Task: estimate the LDA result for CsAsSTe in R3m, rhombohedral.
Answer: atomic volume 29 Å3/atom

Task: estimate the LDA result for TaHfS3Se in P3m1 (remark: doubtful: it includes the strain energy of another functional's geometry).
Answer: E_f -1.4 eV/atom